Calculations on IrCl(CO)₃ + HI → IrI(CO)₃ + HCl (gas-phase protonolysis) with ωB97X-D3(BJ) yield a r_Ir–I (new bond in product 1) of 2.62 Å, an Ir–I Mayer bond order in the first product (new bond) of 0.75, a Hirshfeld charge of Ir in the first product of -0.04 e, an interatomic distance R(H-Cl) of the newly created bond in the second product of 1.28 Å and a Mayer bond index for the H-Cl bond formed in the second product of 0.99.